| crystal | system | method | remark | result |
|---|---|---|---|---|
| α-cristobalite SiO2(101) with 4.9 NH2 per nm² | band of the symmetric N-H stretch of weakly hydrogen-bonded NH2 bonded to Si (one mode per cell) at the reacting site before the step N-H* + SiMe3(NMe2) → N-SiMe3* + HNMe2, 1.6 nm² cell | r2SCAN+rVV10 | not checked against measurements; one of several forms of this termination | out-of-plane IR intensity per cell 1.0 km/mol |
| CHCOH adsorbed on Ru(10-15) | - | r2SCAN+rVV10//rev-vdW-DF2 | the same calculation in rev-vdW-DF2 missed its lab check on binding energies | Gibbs adsorption energy within the harmonic approximation at 200 °C and 10 Pa -2.86 eV; Gibbs adsorption energy within the harmonic approximation at 300 °C and 10 Pa -2.58 eV; Gibbs adsorption energy within the harmonic approximation at 400 °C and 10 Pa -2.30 eV |
| C substituting for one Ni atom at a depth of 4.2 Å in Al/Ni-terminated NiAl(110) | C moves off-site on relaxation | rev-vdW-DF2 | - | height of the carbon atom over the uppermost atoms of the pristine surface -3.31 Å; deviation of the carbon atom from the regular lattice position 1.22 Å; nearest-neighbor C–Ni distance 1.93 Å; nearest-neighbor C–Al distance 2.00 Å; net Bader charge of C -2.30 e; greatest distance moved by a host atom 0.29 Å |
| formation of [Ru(C6H4NO2)(H2O)4]²⁺ and 2 H2O from [Ru(H2O)6]³⁺ and C6H4NO2⁻ in aqueous solution | ligand, in any protonation state: picolinate | ωB97M-V/SMD//B3LYP-D4 with 12 explicit outer waters | this method missed its lab check; the method's mean absolute error on like measurements is 1.8 log units | decadic logarithm of the complexation constant at 25 °C 14.3; standard Gibbs free energy of reaction at 25 °C -81.6 kJ/mol |
| the reaction Ti(N(CH3)2)4* → Ti(N(CH3)2)3* + N(CH3)2* on Al-terminated Al3Ti(110) | - | harmonic transition-state theory on rev-vdW-DF2 | this method missed its lab check on barriers; the barrier may be too low, as DFT didn't follow the whole path | log10 of the forward rate constant in s⁻¹ at 200 °C 8.9; log10 of the forward rate constant in s⁻¹ at 300 °C 9.7; log10 of the forward rate constant in s⁻¹ at 400 °C 10.2; log₁₀(k_−1/s⁻¹), reverse step, per site with θ = 1 for each reacting adsorbate, T = 300 °C -2.8; log10 of the reactive uptake coefficient per gas-surface collision at T = 300 °C -0.8 |
| θ-CuAl2 symmetric tilt grain boundary (101)[010] with substitutional W on Al sites | number of solute atoms per unit GB area = 1.08 nm⁻² | r²SCAN | not checked against measurements; a lower structure of the clean boundary exists | segregation energy relative to the equivalent site in bulk CuAl2 (negative if bound), most stable site -0.19 eV |
| W dopant on the Zr site at the 180° (010) domain wall in orthorhombic Pca2_1 ZrO2 | tetragonal order reversed and polar layers in registry across the DW (local Pbca structure), defect charge +2, site (0, 0, 0) of the nonpolar reference cell, 1 defect/54 Å² of DW, DW propagation by O displacement across the cation plane | LDA on r2SCAN+rVV10 geometries | not checked against measurements; uncorrected for its images' field, which can attract the wall | barrier to the wall stepping through the defect in the more favorable direction 0.909 eV; domain-wall step barrier through the defect, harder direction 0.926 eV; largest overall uphill energy for the domain wall to get past the defect, easier of the two directions 0.972 eV; largest overall uphill energy for the domain wall to get past the defect, harder of the two directions 0.974 eV |
| otherwise bare Si(001)-(2×1) | reaction PH2* → PH* + H* (decomposition of an adsorbed fragment; the group's H moves to a surface Si atom that is three or more bonds from its site, and its P atom bonds to a surface Si atom that is bonded to its site) at neighbouring atoms of two dimers in one row (Si-PH2 and Si-H), periodic surface cell, 2.36 nm² | transition-state theory on r2SCAN+rVV10 | this method missed its lab check on barriers; a state with two lone dangling bonds may have a lower, spin-polarized form; the reference surface isn't in its lowest form | log10 of the rate coefficient for crossing the barrier, in s⁻¹, at 400 °C 7.1; log10 of the rate coefficient for crossing the barrier, in s⁻¹, at 600 °C 8.2; log10 of the rate coefficient for crossing the barrier, in s⁻¹, at 800 °C 8.9; log10 of the rate coefficient for crossing the barrier, in s⁻¹, at 1000 °C 9.4 |